First-principles data

We ran GGA-PBEsol on cubic Cu4 Ni1 Pt3 Sc4 Sn4 [P-43m] (+3% biaxial strain in the (001) plane) and found that its mean density of states in a window of roughly ±0.4 eV centred on EF is 0.348 states/eV per atom and its half-trace of the in-plane stress tensor (compression negative) is 1.646 GPa.
We ran vdW-DF2 on orthorhombic Al3 Ga5 N1 Sb7 [Pmm2] and found that its mean density of states in a window of roughly ±0.4 eV centred on EF is 0.159 states/eV per atom.
When monoclinic Ag1 Au3 Bi2 In2 [Cm] is calculated with r²SCAN, the mean density of states in a window of roughly ±0.4 eV centred on EF is 0.359 states/eV per atom.
When trigonal As2 In3 N1 [P3m1] (at 4 GPa) is calculated with r²SCAN, the mean density of states in a window of roughly ±0.4 eV centred on EF is 0.100 states/eV per atom.
When cubic Fe1 Ta1 [Pm-3m] (spins up-up-down-down) is calculated with PBEsol+SOC, the mean density of states in a window of roughly ±0.4 eV centred on EF is 1.036 states/eV per atom, the maximum local spin moment is 1.025 μ_B and the magnitude of the largest atomic orbital magnetic moment is 0.050 μ_B.
We ran GGA-PBEsol on Y5ScNi2Zn4 [C2/m] (+1% biaxial strain in the (001) plane) and found that its mean density of states in a window of roughly ±0.4 eV centred on EF is 0.715 states/eV per atom, its strain-induced change in total energy is 1.617 meV atom⁻¹ and its half-trace of the in-plane stress tensor (compression negative) is 1.353 GPa.
We ran GGA-PBEsol on SrCaAgMg [P-1] and found that its mean density of states in a window of roughly ±0.4 eV centred on EF is 0.744 states/eV per atom and its configurational energy (Pm ordering taken as zero) is -19.51 meV atom⁻¹.
When orthorhombic Mn1 Ni6 Pd5 [Pmm2] is calculated with GGA-PBEsol (remark: doubtful), the mean density of states in a window of roughly ±0.4 eV centred on EF is 1.504 states/eV per atom and the degree of spin polarisation around EF is -39.41 %.
We ran r²SCAN on Pt2Al [Pnma] and found that its mean density of states in a window of roughly ±0.4 eV centred on EF is 0.348 states/eV per atom.
We ran MGGAC on hexagonal Mg1 Ni2 Te3 [P6322] (-1.6% biaxial strain in the (0001) plane) and found that its mean density of states in a window of roughly ±0.4 eV centred on EF is 0.567 states/eV per atom.
When In5Te6 [C2/m] is calculated with WC, the mean density of states in a window of roughly ±0.4 eV centred on EF is 0.319 states/eV per atom.
When HfNb3O8 [R-3m] is calculated with HSE, the mean density of states in a window of roughly ±0.4 eV centred on EF is 0.527 states/eV per atom.
When Magnéli phase Ti9O17 (+2% biaxial strain in the (010) plane) is calculated with WC, the mean density of states in a window of roughly ±0.4 eV centred on EF is 0.535 states/eV per atom.
When tetragonal Co1 Ga1 Zr4 [P4/mcc] is calculated with vdW-DF, the mean density of states in a window of roughly ±0.4 eV centred on EF is 1.276 states/eV per atom.
We ran v2-sregTM on tetragonal Al8 Ni3 Rh3 Ru2 [P4/mmm] (+0.5% biaxial strain in the (001) plane) and found that its mean density of states in a window of roughly ±0.4 eV centred on EF is 0.345 states/eV per atom.
We ran rev-vdW-DF2 on cubic Cd1 O1 [Fm-3m] and found that its mean density of states in a window of roughly ±0.4 eV centred on EF is 0.313 states/eV per atom and its maximum zone-centre vibrational frequency of the computational cell is 403.5 cm-1.
We ran r²SCAN on monoclinic C2 Mo1 N4 Ru1 Ta4 [Cm] and found that its mean density of states in a window of roughly ±0.4 eV centred on EF is 0.406 states/eV per atom.
We ran r²SCAN+D3(BJ) on trigonal Mo3 Nb1 Se7 Te1 [P3m1] (+2% biaxial strain in the (0001) plane, other dimensions held) (remark: doubtful: the average over energy may be far from the value at the Fermi level itself, and can even change the other way) and found that its mean density of states in a window of roughly ±0.4 eV centred on EF is 0.240 states/eV per atom.
When trigonal C3 Ge1 Si3 Sn1 [P3m1] (-2% uniaxial strain along [0001]) is calculated with GGA-PBEsol, the mean density of states in a window of roughly ±0.4 eV centred on EF is 0.131 states/eV per atom and the σ (uniaxial, tension positive) is -5.042 GPa.
When orthorhombic Lu1 Se5 [Cmcm] (+1.5% biaxial strain in the (010) plane) is calculated with TM, the mean density of states in a window of roughly ±0.4 eV centred on EF is 0.543 states/eV per atom.
When triclinic Co2 Hf1 Sc2 Zr2 [P1] (+2% uniaxial strain along [100]) is calculated with vdW-DF2 (remark: doubtful: the average over energy may be far from the value at the Fermi level itself, and can even change the other way), the mean density of states in a window of roughly ±0.4 eV centred on EF is 1.181 states/eV per atom.
When trigonal As3 Ga2 In4 N3 [P3m1] (+1.5% biaxial strain in the (0001) plane) is calculated with GGA-PBEsol, the mean density of states in a window of roughly ±0.4 eV centred on EF is 0.147 states/eV per atom, the strain-induced change in total energy is 3.660 meV atom⁻¹ and the half-trace of the in-plane stress tensor (compression negative) is 2.102 GPa.
We ran BEEF-vdW on monoclinic Al8 Nb1 Ti3 [Cm] (-1% uniaxial strain along [010]) and found that its mean density of states in a window of roughly ±0.4 eV centred on EF is 0.452 states/eV per atom.
When hexagonal Pb1 Y1 Zn1 [P63/mmc] is calculated with HISS, the mean density of states in a window of roughly ±0.4 eV centred on EF is 0.120 states/eV per atom.
We ran GGA-PBEsol on Pd10CdGaAs2 [Pmmm] (-1% biaxial strain in the (100) plane) and found that its mean density of states in a window of roughly ±0.4 eV centred on EF is 0.336 states/eV per atom, its strain-induced change in total energy is 2.044 meV atom⁻¹ and its half-trace of the in-plane stress tensor (compression negative) is -2.098 GPa.
When orthorhombic Ag2 Ge1 S1 Se2 [Cmc21] (-2.4% biaxial strain in the (001) plane) is calculated with GGA-PBEsol, the mean density of states in a window of roughly ±0.4 eV centred on EF is 0.102 states/eV per atom, the strain-induced change in total energy is 7.402 meV atom⁻¹ and the half-trace of the in-plane stress tensor (compression negative) is -2.024 GPa.
We ran r²SCAN+D3(BJ) on W2Re2S5Te3 [P3m1] (-2% biaxial strain in the (0001) plane) and found that its mean density of states in a window of roughly ±0.4 eV centred on EF is 0.312 states/eV per atom, its strain-induced change in total energy is 11.45 meV atom⁻¹ and its half-trace of the in-plane stress tensor (compression negative) is -4.862 GPa.
When trigonal C3 Si2 Sn7 [P3m1] (at 2 GPa) is calculated with r²SCAN, the mean density of states in a window of roughly ±0.4 eV centred on EF is 0.352 states/eV per atom.
We ran GGA-PBEsol on orthorhombic Al2 Cr1 Ir1 O8 [Cmmm] (on the lattice of Sc2IrCrO8) and found that its mean density of states in a window of roughly ±0.4 eV centred on EF is 0.490 states/eV per atom, its degree of spin polarisation around EF is 19.33 % and its maximum local spin moment is 1.767 μ_B.
When monoclinic Nb9 Ta2 [C2/m] (+4.5% uniaxial strain along [001], other dimensions held) is calculated with GGA-PBEsol, the mean density of states in a window of roughly ±0.4 eV centred on EF is 1.448 states/eV per atom, the strain-induced change in total energy is 22.91 meV atom⁻¹ and the σ (uniaxial, tension positive) is 9.414 GPa.
We ran WC on monoclinic Cu1 P3 Si1 Sn1 [Cm] and found that its mean density of states in a window of roughly ±0.4 eV centred on EF is 0.182 states/eV per atom.
When orthorhombic Hf1 In1 Zr6 [Amm2] is calculated with r²SCAN, the mean density of states in a window of roughly ±0.4 eV centred on EF is 1.156 states/eV per atom and the configurational energy (P4/mmm ordering taken as zero) is 7.965 meV atom⁻¹.